Simulation summary

formula  symmetry  method  result
Ca6CuIn5  Cmmm  r²SCAN  electrons per atom (filled shells, Cu 3d) 9.9; band centre from the Fermi level (filled shells, Cu 3d) -2.46 eV; electrons per atom (filled shells, In 5s) 1.6; band centre from the Fermi level (filled shells, In 5s) -5.28 eV; electrons per atom (filled shells, In 5p) 2.8; band centre from the Fermi level (filled shells, In 5p) -1.55 eV
Fr2 I5 Li3  C2/m, No. 12  r2SCAN+rVV10  electrons per atom (filled shells, I 5p) 5.7; band centre from the valence band top (filled shells, I 5p) -1.01 eV
CaHfBi  P4/nmm  r2SCAN+rVV10  electrons per atom (filled shells, Hf 5d) 3.2; band centre from the Fermi level (filled shells, Hf 5d) -1.37 eV; electrons per atom (filled shells, Bi 6s) 1.7; band centre from the Fermi level (filled shells, Bi 6s) -11.41 eV; electrons per atom (filled shells, Bi 6p) 4.3; band centre from the Fermi level (filled shells, Bi 6p) -2.98 eV
Ti1 V3  Fm-3m, No. 225  r²SCAN  electrons per atom (filled shells, Ti 3d) 3.0; band centre from the Fermi level (filled shells, Ti 3d) -1.56 eV; electrons per atom (filled shells, V 3d) 3.9; band centre from the Fermi level (filled shells, V 3d) -1.62 eV
C1 Cl1 I1 N2 Sr2  Cm, No. 8  r²SCAN  electrons per atom (filled shells, C 2p) 1.9; band centre from the valence band top (filled shells, C 2p) -4.26 eV; electrons per atom (filled shells, N 2p) 4.1; band centre from the valence band top (filled shells, N 2p) -2.44 eV; electrons per atom (filled shells, I 5p) 5.7; band centre from the valence band top (filled shells, I 5p) -1.23 eV
Cl5 O6 Si2 Sm3  C2/m, No. 12  r²SCAN  electrons per atom (filled shells, Sm 5d) 1.2; band centre from the valence band top (filled shells, Sm 5d) -2.11 eV; electrons per atom (filled shells, Si 3p) 0.9; band centre from the valence band top (filled shells, Si 3p) -4.32 eV; electrons per atom (filled shells, O 2p) 5.1; band centre from the valence band top (filled shells, O 2p) -2.46 eV
Al1 F6 Rb1 Sr1  Imma, No. 74  r²SCAN  electrons per atom (filled shells, Rb 4p) 6.0; band centre from the valence band top (filled shells, Rb 4p) -6.56 eV; electrons per atom (filled shells, Al 3p) 0.5; band centre from the valence band top (filled shells, Al 3p) -3.18 eV; electrons per atom (filled shells, F 2p) 5.7; band centre from the valence band top (filled shells, F 2p) -1.40 eV
Ge2 In1 O8 Pa1  I-4m2, No. 119  r²SCAN  electrons per atom (filled shells, O 2p) 4.9; band centre from the valence band top (filled shells, O 2p) -1.95 eV
Cu1 Pd1 Pt1 Zn1  F-43m, No. 216  r²SCAN  electrons per atom (filled shells, Zn 3d) 10; band centre from the Fermi level (filled shells, Zn 3d) -7.23 eV
La2 Pd1 Sn1  Amm2, No. 38  r²SCAN  electrons per atom (filled shells, Sn 5s) 1.3; band centre from the Fermi level (filled shells, Sn 5s) -7.21 eV; electrons per atom (filled shells, Sn 5p) 3.0; band centre from the Fermi level (filled shells, Sn 5p) -1.72 eV
C13H10Cl2N2O  P-1, No. 2  r2SCAN+rVV10  electrons per atom (filled shells, N 2p) 3.4; band centre from the valence band top (filled shells, N 2p) -4.47 eV; electrons per atom (filled shells, Cl 3p) 5.0; band centre from the valence band top (filled shells, Cl 3p) -3.36 eV
Pd6 Sn1 Te1  P4/mmm, No. 123  r²SCAN  electrons per atom (filled shells, Pd 4d) 9.4; band centre from the Fermi level (filled shells, Pd 4d) -2.85 eV; electrons per atom (filled shells, Sn 5s) 1.4; band centre from the Fermi level (filled shells, Sn 5s) -7.97 eV; electrons per atom (filled shells, Sn 5p) 2.4; band centre from the Fermi level (filled shells, Sn 5p) -4.50 eV
C12H16Cl2MnN2O3  P-1, No. 2  r2SCAN+rVV10  electrons per atom (filled shells, C 2p) 2.6; band centre from the valence band top (filled shells, C 2p) -5.99 eV; electrons per atom (filled shells, O 2p) 4.8; band centre from the valence band top (filled shells, O 2p) -5.48 eV; electrons per atom (filled shells, Cl 3p) 5.7; band centre from the valence band top (filled shells, Cl 3p) -2.77 eV
Eu2 Ir1 Li1 O6  P21/c, No. 14  r²SCAN  electrons per atom (filled shells, Eu 5d) 1.1; band centre from the Fermi level (filled shells, Eu 5d) -4.07 eV; electrons per atom (filled shells, Eu 4f) 6.4; band centre from the Fermi level (filled shells, Eu 4f) -0.90 eV; electrons per atom (filled shells, Ir 5d) 6.2; band centre from the Fermi level (filled shells, Ir 5d) -5.17 eV
Ba3 O9 Sc1 Ta2  P-3m1, No. 164  r²SCAN  electrons per atom (filled shells, O 2p) 5.0; band centre from the Fermi level (filled shells, O 2p) -5.84 eV
Co2 H6 Hf1 Ta1  Amm2, No. 38  r²SCAN  electrons per atom (filled shells, Hf 5d) 3.2; band centre from the Fermi level (filled shells, Hf 5d) -4.31 eV; electrons per atom (filled shells, Ta 5d) 4.1; band centre from the Fermi level (filled shells, Ta 5d) -4.01 eV; electrons per atom (filled shells, Co 3d) 7.9; band centre from the Fermi level (filled shells, Co 3d) -2.47 eV
Ba2LaYS4  P2/m  r2SCAN+rVV10  electrons per atom (filled shells, Ba 5p) 6.0; band centre from the Fermi level (filled shells, Ba 5p) -14.26 eV; electrons per atom (filled shells, La 5d) 2.1; electrons per atom (filled shells, La 4f) 0.2; band centre from the Fermi level (filled shells, La 4f) -3.16 eV; electrons per atom (filled shells, Y 4d) 2.0
RbMnSn2Br8  P-1  r2SCAN+U+rVV10  electrons per atom (filled shells, Rb 4p) 6.0; band centre from the Fermi level (filled shells, Rb 4p) -10.23 eV; electrons per atom (filled shells, Mn 3d) 5.2; band centre from the Fermi level (filled shells, Mn 3d) -3.88 eV; electrons per atom (filled shells, Sn 5s) 1.8; band centre from the Fermi level (filled shells, Sn 5s) -5.38 eV
In1 Rh4 Ti5  P4/mmm, No. 123  r²SCAN  electrons per atom (filled shells, In 5p) 2.5; band centre from the Fermi level (filled shells, In 5p) -3.22 eV
P1 Sc2 Tl1  R-3m, No. 166  r²SCAN  electrons per atom (filled shells, P 3p) 4.0; band centre from the Fermi level (filled shells, P 3p) -3.30 eV
Ga1 Nb2 Te4  C2/m, No. 12  r2SCAN+rVV10  electrons per atom (filled shells, Ga 4s) 1.7; band centre from the Fermi level (filled shells, Ga 4s) -4.52 eV; electrons per atom (filled shells, Ga 4p) 1.4; electrons per atom (filled shells, Nb 4d) 4.3; band centre from the Fermi level (filled shells, Nb 4d) -2.11 eV; electrons per atom (filled shells, Te 5s) 1.7
Ge2 Ir1 Zn1  Cmcm, No. 63  r²SCAN  electrons per atom (filled shells, Ge 4p) 2.9; band centre from the Fermi level (filled shells, Ge 4p) -4.41 eV
Rh2 Sn1 Sr2  C2/c, No. 15  r²SCAN  electrons per atom (filled shells, Rh 4d) 8.7; band centre from the Fermi level (filled shells, Rh 4d) -1.90 eV; electrons per atom (filled shells, Sn 5s) 1.6; band centre from the Fermi level (filled shells, Sn 5s) -7.61 eV; electrons per atom (filled shells, Sn 5p) 3.1; band centre from the Fermi level (filled shells, Sn 5p) -2.68 eV
Ag1 Al3 Ge2 La3  P-62m, No. 189  r²SCAN  electrons per atom (filled shells, La 5d) 2.2; band centre from the Fermi level (filled shells, La 5d) -2.28 eV; electrons per atom (filled shells, La 4f) 0.2; band centre from the Fermi level (filled shells, La 4f) -1.67 eV; electrons per atom (filled shells, Ag 4d) 9.6; band centre from the Fermi level (filled shells, Ag 4d) -5.77 eV